Computed values

formula	space group	theory	remark	highest-frequency Γ mode without LO–TO splitting [cm^-1]
SrGeO2	Pmmn	MACE-MPA-0 (machine-learned potential)	doubtful: it relaxed to a cell whose proportions differ from the given one's by over 8%; without LO-TO splitting	719